Calculated properties

Formula	Case	Functional	Result
OH-covered SiO₂ (101) surface (α-cristobalite model) with 4.9 (Si-O)3Si-OH groups per nm²	etch step (*O)3Si(OH) + HCl(g) → (*O)2SiCl(OH) + *OH (HCl breaking the Si-O back bond), in-plane supercell area: 1.63 nm2	r²SCAN+rVV10	silicon-chlorine distance in the transition-state geometry, for the bond that forms 2.22 Å; oxygen-hydrogen distance in the transition-state geometry, for the bond that forms 0.98 Å; chlorine-hydrogen distance in the transition-state geometry, for the bond that breaks 2.13 Å; silicon-oxygen distance in the transition-state geometry, for the bond that breaks 1.97 Å; lower bound on the imaginary-mode wavenumber of the transition state 33 cm^-1
Si(100)-(2×1):H with one H on each dimer atom	etch step (*Ge)2(*SiH)SiH + HCl(g) → (*Ge)2SiHCl + *SiH2 (HCl breaking the Si-Si dimer bond; Ge in place of two of the site's Si neighbours), in-plane supercell area: 1.18 nm2	r²SCAN+rVV10	silicon-chlorine distance in the transition-state geometry, for the bond that forms 3.13 Å; silicon-hydrogen distance in the transition-state geometry, for the bond that forms 1.71 Å; chlorine-hydrogen distance in the transition-state geometry, for the bond that breaks 1.92 Å; Si–Si distance at the saddle point, bond broken by the reaction 2.90 Å; lower bound on the imaginary-mode wavenumber of the transition state 589 cm^-1